Calculated properties

Compound; Case; Theory; Remark; Cu 2p3/2 core-level binding energy (CLBE, Fermi-level reference, aligned to one measured peak) [eV]; Cu 2p3/2 CLS relative to the substrate component [eV]
clean (100) surface of copper; "surface Cu atom (bonded to H and 8 Cu; level with the adsorbate-free surface's top heavy atom; one of 3 alike) beside reacted GeH4 (split into GeH3 (on Cu) and H (on Cu)), areal coverage of 0.99 per square nanometer"; RPBE ΔSCF on r2SCAN+rVV10 geometries; "its lab check passed, but had no case like this; other products may be lower"; 932.62; -0.19